Computed values

DFT (PBEsol) run on MnP-type FeAs [Pnma], (001) biaxial strain, ε = -1.5% (remark: doubtful) finished: average DOS within approximately ±0.2 eV of the Fermi level = 0.316 states/eV per atom, energy relative to the unstrained structure = 5.895 meV/atom